{"formula": "rhombohedral LiNi6O7", "sg": "No. 148", "xc": "r2SCAN+U", "remark": "the magnetic order is undecided", "largest atomic moment [μB]": 1.67, "magnetisation [T]": 0.28, "size of the spin polarisation at Fermi level [%]": 92, "lead of parallel spins over the best other order [meV per magnetic atom]": -20}
{"formula": "orthorhombic ZnSnO2", "sg": "No. 58", "xc": "TASK", "theoretical excess of the least direct gap over the band gap in TASK [eV]": 0.30}